DFT results

PBE+D3(BJ) run on TaSTe in #187, lattice fixed to that of ReSTe finished: mean nearest-neighbour distance = 2.626 Å, Ta-site bond length averaged over the 6 nearest neighbours = 2.626 Å
r²SCAN run on KSrZrNbO₆ in #129 finished: atomic volume = 13.6 Å³/atom
BLYP run on ordered Sn₀.₂₅Si₀.₇₅O₂ in #156 finished: directional harmonic mean hole mass ⟨1/m_h*⟩⁻¹ = 2.198 m₀
GGA-PBEsol run on Sc2InAlN4 in R3m, R3m order with 30% unlike pairs finished: atomic volume = 10.8 Å³/atom
GGA-PBE run on CeB₆ in #221, +1% axial strain in the [111] direction finished: lattice parameter a = 4.122 Å, density ρ = 4.859 g/cm³, mean nearest-neighbour distance = 1.835 Å, shortest Ce–neighbor distance in the first coordination shell = 3.016 Å, distance from cerium to the furthest atom in its first coordination sphere = 3.056 Å, avg. transverse strain ε_T = -0.316 %; vs measured: unstrained CeB6 (Pm-3m): a = 4.14 Å (polycrystal); unstrained CeB6 (cubic, Pm-3m): density = 4.87 g/cm³
HSE run on Pb2HfTiO6 in R3m finished: calculated VBM–CBM gap = 4.13 eV
GLLB-SC run on cotunnite-type BaH₂ finished: directional harmonic mean hole mass ⟨1/m_h*⟩⁻¹ = 1.125 m₀
vdW-DF-C09 run on CdP₂ in #33 finished: heat of formation = -0.06 eV atom⁻¹
GGA-PBE run on HfTiSe4 in P21/m, P21/m order with 50% unlike pairs finished: lattice parameter a = 6.833 Å, cell parameter along the b axis = 3.857 Å, c = 10.62 Å, density ρ = 6.759 g/cm³, mean nearest-neighbour distance = 2.633 Å, cell angle beta (conventional cell) = 107.8 °
GGA-PBEsol run on LaBiAl₂O₆ in #164 finished: atomic volume = 13.1 Å³/atom
rev-vdW-DF2 run on VSnPtSe₆ in #156 finished: atomic volume = 22.5 Å³/atom
mBJ run on In2Ga3AlAs6 in P1, +1.2% biaxial strain in the (001) plane finished: calculated VBM–CBM gap = 1.07 eV
GGA-PBEsol run on NbSb₂O₆ in #61 finished: electronic DOS in a window of about ±0.4 eV centered on the Fermi energy = 0.277 states/eV per atom
DFT-LDA run on rutile WO2 in P42/mnm, -2.4% biaxial strain in the (001) plane (remark: doubtful) finished: electronic DOS in a window of about ±0.2 eV centered on the Fermi energy = 0.285 states/eV per atom
DFT-LDA run on RuFe₃C₄ in #146, under biaxial strain of -0.75% in the (11-20) plane finished: atomic volume = 8.5 Å³/atom
PET-OMat-S (machine-learned potential) run on Sc2Ru3Co3C2 in P-4m2 finished: atomic volume = 12.4 Å³/atom